amorphous SiO2 with 4.1 OH per nm², reaction O-[C5H13O2Si]* + MoF6 → O-MoF5* + [C5H13O2Si]F at a full inhibitor layer of trimethoxy(propyl)silane (bound by Si(nPr)(OMe)3 + H* → SiC5H13O2* + CH4O; 2.8 per nm²), 1.45 nm² cell / r2SCAN+rVV10 (remark: not checked against measurements; an unconfirmed saddle; one patch of a glass that a learned potential made; the slab has a lower form) / transition-state energy (relative to the separated reactants): 0.95 eV / activation barrier (from the adsorbed state): 1.27 eV
H at the Σ5 twist boundary on the (001) plane of bcc Mo, interstitial solute, N/A = 2.01 nm⁻² / PBEsol + Landauer transport (remark: the same calculation in r2SCAN missed its lab check on pure metals' clean boundaries; may not be converged) / specific resistance added to the clean boundary's: 0.080 fΩ m² / specific resistance: 1.15 fΩ m² / mean electron reflection probability: 59.4 % / Landauer conductance per area: 0.5168 ×10¹⁵ S/m²
fluorinated MgO(111), with 13.1 bridging F per nm², Cl atom (bonded to Al; one of 3 alike) of intact adsorbed AlCl3, coverage 1.09 × 10¹⁴ cm⁻² / r2SCAN ΔSCF on r2SCAN+rVV10 geometries (remark: its lab check passed, but had no case like this) / core-level Cl 2p3/2 binding energy (from the vacuum level of the adsorbate-free surface, calibrated to one measured line): 204.40 eV
atomic Br adsorbed on Al/Sc-terminated Al3Sc(111) precovered with 13.8 Al per nm², supercell area of 1.16 nm² / rev-vdW-DF2 (remark: this method missed its lab check on clean surfaces) / adsorption energy (negative if bound): -3.19 eV / change in adsorption energy from the clean surface (positive if weaker): 0.36 eV
unmodified α-Al2O3(0001) surface, reaction AlCl3* + TMEDA(g) → AlCl3(TMEDA)* (TMEDA = tetramethylethylenediamine) at a top Al atom (originally bonded to 3 O), 1.37 nm² supercell / r2SCAN+rVV10 (remark: not checked against measurements; a state may be metastable) / reaction energy of the ligand's uptake: 1.34 eV
heavily doped InP (F-43m) with 1.56% substitution of In by Si ([Si] = 3.1×10²⁰ cm⁻³), ordered doping with neutral centers, lattice parameters constrained to undoped r2SCAN+rVV10 values, excluding spin-orbit coupling / LAK on r2SCAN geometries (remark: the same calculation in HSE06 missed its lab check; the sampled k-points may miss some valleys) / optical effective mass of the electrons: 0.302 m_e / unscreened plasma energy: 1.18 eV
ZnO, As_{O}, -1 charge state, 1 × 10²⁰ defects per cm³, excluding phonon scattering by free carriers / PBEsol (partly with r2SCAN force constants) + T-matrix and Boltzmann transport (remark: the same calculation in r2SCAN missed its lab check on dopants that give free carriers; the defect's scattering is probably a little low; the longest shear waves are probably too slow) / mean phonon-defect scattering rate from the force-constant change alone (0.5 THz): 0.073 ns⁻¹ / mean phonon-defect scattering rate from the force-constant change alone (1 THz): 1.3 ns⁻¹
Sc2Ni2Sn (P4/mbm), r2SCAN structure / HSE06 / ballistic conductance per area (across the (001) plane): 0.693 ×10¹⁵ S/m² / ballistic conductance per area (across the (100) plane): 0.404 ×10¹⁵ S/m² / ballistic conductance per area (across the (110) plane): 0.366 ×10¹⁵ S/m² / ballistic conductance per area (across the (101) plane): 0.691 ×10¹⁵ S/m² / ballistic conductance per area (across the (111) plane): 0.664 ×10¹⁵ S/m²
clean NiSi(010) surface (indexed in Pnma with b as the shortest axis), surface Ni atom (bonded to 5 Si, and to I of the adsorbate; level with the adsorbate-free surface's top heavy atom) beside reacted SiH2I2 (split into SiH2 (on Ni and Si), I (on Ni) and I (on Si)), coverage 0.89 × 10¹⁴ cm⁻² / RPBE ΔSCF on r2SCAN+rVV10 geometries (remark: its lab check passed, but had no case like this; the thin slab distorts; the surface is metastable, as it has a lower form; other products may be lower) / core-level Ni 2p3/2 binding-energy shift (relative to the substrate's own line): -1.02 eV
monoclinic HfO2 (P21/c), N_{O}-Si_{Hf} complex, charge 0, spin 1/2, on the O site with 4 Hf at a mean 2.20 Å, about C1 symmetry, nucleus: Hf with 6 O at 2.03 to 2.23 Å and 1 N at 2.44 Å, 2.44 Å from the atom with the most spin / HSE06 (remark: this charge is never the stable one; the isotropic part lacks core polarization) / principal ¹⁷⁷Hf hyperfine value (smallest in size): -3.07 MHz / principal ¹⁷⁷Hf hyperfine value (middle in size): -3.72 MHz / principal ¹⁷⁷Hf hyperfine value (largest in size): 4.58 MHz
CaZn2Al2 (I4/mmm), r2SCAN-relaxed structure / r2SCAN / product ρλ of resistivity and mean free path (constant mean free path, along a): 11.3 ×10⁻¹⁶ Ω m² / product ρλ of resistivity and mean free path (constant mean free path, along c): 12.6 ×10⁻¹⁶ Ω m² / product ρλ of resistivity and mean free path (constant mean free path, from the conductivity's mean over directions): 11.7 ×10⁻¹⁶ Ω m²
interstitial molecular N2 in amorphous InGaZnO4 quenched at 3 K/ps, site: beside a void, form at q = 0: N2 molecule, metal bonds: In at 2.54 Å on the first N, none on the second N, EC − EF = 0 eV, reference: N2(g) / DD-PBE0 (remark: a learned potential made the glass; not checked against measurements; without dispersion; one site in one model) / formation energy (charge 0): 1.47 eV
zinc blende CdS (F-43m), Ru_{i} / r2SCAN (remark: the spin is unsure; a lower state may be missing) / local moment on the Ru atom (charge +1, in its PAW sphere): 2.29 μB / local moment on the Ru atom (charge 0, in its PAW sphere): 1.69 μB
a-TiO2 with a surface OH coverage of 4.1 per nm², bis(ethylcyclopentadienyl)ruthenium adsorbed on a full inhibitor layer of bis(dimethylamino)dimethylsilane (bound by SiMe2(NMe2)2 + H* → SiC4H12N* + C2H7N; 2.0 per nm²), less one molecule per cell,, cell footprint 1.46 nm², gas pressure set to 10 Pa / transition-state theory on rev-vdW-DF2//r2SCAN+rVV10 (remark: not checked against measurements; one patch of a glass that a learned potential made; with estimated vibrations) / log10 of the equilibrium fractional coverage by the intact molecule, ignoring reactions (250 °C): -6.5
isolated neutral Cl–Ta atom pair, lowest-energy state found, with respect to the isolated atoms / scalar-relativistic r2SCAN (remark: not checked against measurements) / interaction energy (0.3 Å apart): 7247.3 eV / interaction energy (0.35 Å apart): 4840.0 eV / interaction energy (0.4 Å apart): 3349.3 eV / interaction energy (0.45 Å apart): 2357.8 eV / interaction energy (0.5 Å apart): 1686.9 eV / interaction energy (0.6 Å apart): 921.3 eV
In-Ga-O in the amorphous phase (In:Ga at. ratio 1:5), 15 O atoms (those within 4 Å of the defect) at an O vacancy holding one H (charge +1; as H on metal; the missing O was bonded to 1 In and 3 Ga; nearest metals Ga at 2.0 Å, In at 2.3 Å, Ga at 2.4 Å, Ga at 2.9 Å and In at 3.6 Å) / r2SCAN (remark: not checked against measurements; a learned potential made the glass; without the cell's charged background, about 0.2 eV higher per unit of positive charge) / mean initial-state O 1s binding-energy shift (relative to the same atoms without the defect): 0.03 eV